Computed values

| crystal | case | functional | remark | NQCC C_Q for ¹⁷O [MHz] |
|---|---|---|---|---|
| amorphous InGaZnO4 of low density (5.24 g/cm³) | O atom (bonded to 2 Ga and 1 Zn; 3.88 Å from the defect) at interstitial H (charge +1; as a hydroxyl; nearest metals Zn at 2.6 Å, In at 2.6 Å, In at 2.7 Å, Zn at 2.9 Å and Zn at 3.1 Å) | LAK on r²SCAN geometries | such values missed their lab check; a learned potential made the glass | 4.22 |